Computed values

Calculations on oxygen-site nitrogen complexed with zirconium-site yttrium (N_O–Y_Zr) in monoclinic O2Zr (charge -1, spin 1/2, on the O site with 4 Zr at a mean 2.21 Å, about C1 symmetry, nucleus: Zr with 6 O at 2.07 to 2.25 Å and 1 N at 2.25 Å, 2.25 Å from the atom with the most spin) with r2SCAN on HSE06 geometries (remark: this charge is never the stable one; the isotropic part is numerically unsure by about 3 MHz; the isotropic part lacks core polarization; in a test radical the isotropic part was over 25% off the all-electron value) yield an a_iso(⁹¹Zr) of 11.4 MHz. With HSE06, we obtain for oxygen-site carbon complexed with hafnium-site tungsten (C_O–W_Hf) in HfO4Zr (space group Pc, no. 7) (polar orthorhombic phase, Hf and Zr in alternate (001) planes, charge -1, spin 1/2, on the O site with 1 Hf and 2 Zr at a mean 2.11 Å, about C1 symmetry, nucleus: Zr with 7 O at 2.04 to 2.24 Å, 3.41 Å from the atom with the most spin) (remark: hardly checked against measurements for such a metal; the isotropic part is numerically unsure by about 3 MHz; the isotropic part lacks core polarization) an a_iso(⁹¹Zr) of -13.4 MHz.